Calculated properties

crystal; symmetry; case; expt.; functional; remark; result
ordered Zr0.5Ti0.5; P-3m1, trigonal; m/n superlattice, m = 4, n = 4; -; HSE12; -; density of states N(E) averaged over approximately E_F ± 0.4 eV 0.634 states/eV per atom
PbNbP2O8; C2/m, monoclinic; -; -; PBEsol; doubtful: a missing or small moment may come from starting with too little spin, or none; density of states N(E) averaged over approximately E_F ± 0.4 eV 0.474 states/eV per atom
Nb6CN5; Amm2; -; -; HSEsol; -; density of states N(E) averaged over approximately E_F ± 0.4 eV 0.096 states/eV per atom
HfCu3S4; P-43m, cubic; -; -; optB88-vdW; -; density of states N(E) averaged over approximately E_F ± 0.4 eV 0.729 states/eV per atom
Ta4W4CuRu; Cmmm, orthorhombic; -; -; PBEsol; -; "density of states N(E) averaged over approximately E_F ± 0.4 eV 0.664 states/eV per atom; VRH shear modulus G 97.72 GPa; Hill-averaged Young's modulus 260.9 GPa; frequency of the highest optical mode at Γ in the computed cell 205.6 cm-1; mixing energy relative to Ta2W2Ru and Ta2W2Cu in the I4/mmm structure 22.06 meV per atom; Poisson's ratio ν_H in the Hill approximation 0.335"
Ca3Mg4Ag2La3; Imm2; -; -; PBEsol; -; "density of states N(E) averaged over approximately E_F ± 0.4 eV 0.856 states/eV per atom; VRH shear modulus G 19.77 GPa; Hill-averaged Young's modulus 50.43 GPa; frequency of the highest optical mode at Γ in the computed cell 227.0 cm-1; mixing energy relative to CaMg2La and CaAg2La in the Fm-3m structure 25.17 meV per atom; Poisson's ratio ν_H in the Hill approximation 0.275"
ordered ZrMoAl0.75Ga0.25; Amm2, orthorhombic; -; -; LDA; -; density of states N(E) averaged over approximately E_F ± 0.4 eV 0.552 states/eV per atom
Ca2Co4B4ON; Cmmm, orthorhombic; [100] axis strained uniaxially by +2.4%; -; r²SCAN+rVV10; -; "density of states N(E) averaged over approximately E_F ± 0.4 eV 0.510 states/eV per atom; strain energy per atom 5.653 meV per atom; uniaxial stress (tension positive) 7.125 GPa"
ordered Sr2.5Ca0.5Ag2Zn; C2/m, monoclinic; under an applied pressure of 4 GPa; -; HSE06; -; density of states N(E) averaged over approximately E_F ± 0.4 eV 0.643 states/eV per atom
Pt3SSe5; R3, rhombohedral; -; -; r²SCAN+D3(BJ); -; density of states N(E) averaged over approximately E_F ± 0.4 eV 0.146 states/eV per atom
MgLa2; P4/mmm, tetragonal; -; -; r2SCAN; -; density of states N(E) averaged over approximately E_F ± 0.4 eV 1.196 states/eV per atom
HfV2Al3In; Fmm2, orthorhombic; -; -; r2SCAN; -; "density of states N(E) averaged over approximately E_F ± 0.4 eV 0.539 states/eV per atom; frequency of the highest optical mode at Γ in the computed cell 388.2 cm-1; mixing energy relative to HfV2In4 and HfV2Al4 in the I4/mmm structure 25.10 meV per atom"
Ca3LaFe4C4; I4mm, tetragonal; -; -; r2SCAN; -; "density of states N(E) averaged over approximately E_F ± 0.4 eV 0.713 states/eV per atom; frequency of the highest optical mode at Γ in the computed cell 632.9 cm-1; mixing energy relative to CaFeC and LaFeC in the P4/nmm structure 7.751 meV per atom"
Ag3Y6Al2In; Immm, orthorhombic; keeping the Mg3Y6Al2In lattice; -; r2SCAN; -; density of states N(E) averaged over approximately E_F ± 0.4 eV 0.633 states/eV per atom
Ta2Nb3VN6; P-6m2, hexagonal; -; -; HISS; -; density of states N(E) averaged over approximately E_F ± 0.4 eV 0.164 states/eV per atom
Y2FeNi; P4/mmm, tetragonal; -; -; optB88-vdW; -; "density of states N(E) averaged over approximately E_F ± 0.4 eV 1.127 states/eV per atom; spin polarization around the Fermi energy -45.22 %; maximum site-projected spin moment 2.020 Bohr magnetons"
B2 RuTi; Pm-3m, cubic; -; -; PBEsol; -; "density of states N(E) averaged over approximately E_F ± 0.4 eV 0.288 states/eV per atom; VRH shear modulus G 115.7 GPa; Hill-averaged Young's modulus 298.1 GPa; C11 445.8 GPa; C12 128.7 GPa; C44 93.54 GPa"
NbMo7C4; P3m1; -; -; HSE06; -; "density of states N(E) averaged over approximately E_F ± 0.4 eV 0.343 states/eV per atom; mixing energy relative to Mo2C and Nb2C in the P-3m1 structure -20.18 meV per atom"
ordered In0.5Ga0.5Y2Sb3; Cm, monoclinic; -; -; HSE06; -; density of states N(E) averaged over approximately E_F ± 0.4 eV 0.131 states/eV per atom
L10-ordered IrMn; -; -; -; mBEEF; -; "density of states N(E) averaged over approximately E_F ± 0.4 eV 1.068 states/eV per atom; maximum site-projected spin moment 3.193 Bohr magnetons"
Co8Al3C; P422, tetragonal; -; -; AM05; -; "density of states N(E) averaged over approximately E_F ± 0.4 eV 1.212 states/eV per atom; spin polarization around the Fermi energy -55.81 %; maximum site-projected spin moment 1.027 Bohr magnetons"
HfTa2Mo3C6; P4/mmm, tetragonal; -; -; HISS; -; density of states N(E) averaged over approximately E_F ± 0.4 eV 0.341 states/eV per atom
Ti3V3C2N4; P3m1, trigonal; -; -; HSE06; -; density of states N(E) averaged over approximately E_F ± 0.4 eV 0.317 states/eV per atom
MnO; R3m; on the lattice of CoO; unstrained MnO (Fm-3m): ordered moment = 5 μB (for Mn, neutron diffraction); TM; -; "density of states N(E) averaged over approximately E_F ± 0.4 eV 0.201 states/eV per atom; maximum site-projected spin moment 4.016 Bohr magnetons"